Computed values

Within DFT (LDA), chromium disilicide [I4/mmm, no. 139] is found to have a formation energy of -0.47 eV/atom. In experiments on CrSi2 (C40, P6222), the formation enthalpy is -24 kcal/mol. Within DFT-r2SCAN, Zn₂Sn₃Sb₂O₁₃ [P-1, no. 2] is found to have a shear modulus of 69 GPa and a Young's modulus of 180 GPa. Within derived from HSE06, and from the study of self-trapping (r²SCAN+rVV10, with the carrier's self-interaction removed), with any spin-orbit correction, Rb2HI [R-3m] is found to have a calculated band gap, with any spin-orbit shift, less the depth of the self-trapped hole's level of 0.61 eV. Within DFT-r2SCAN, a neutral platinum vacancy defect in L12 Pt₃In is found to have a change of the net moment by a vacancy of 0.00 μB. The (11-20) surface of LiIrCuZn3 [P3m1] was studied in DFT-r2SCAN, where its work function equals 4.23 eV. Ir₁₀Au₂₂Be₁₅ [I4/mmm, no. 139] was studied in DFT-r2SCAN, where its formation energy equals -0.33 eV/atom. Within r²SCAN+rVV10, WONF [Pnma, no. 62] is found to have a calculated least direct gap of 2.26 eV and a calculated band gap with spin-orbit coupling of 2.20 eV. Within DFT (LDA), palladseite (Pd₁₇Se₁₅) is found to have a shear modulus of 32 GPa and a Young's modulus of 89 GPa.